DFT results

HISS+SOC predicts that the (100) surface plane of ordered PbSe$_{0.5}$Te$_{0.5}$ (I4$_1$/amd) (thickness t = 6.3 Å) has an EA of 3.47 eV.

r2SCAN+rVV10 gives CrTiSiN (R3m) a density of states N(E) averaged over approximately E$_F$ ± 0.2 eV of 0.545 states/eV per atom, a mean carrier speed at the Fermi energy of 3.458 10⁵ m/s, a spin polarisation in the vicinity of the Fermi level of -7.07 % and a maximum local spin moment of 2.033 μ_B.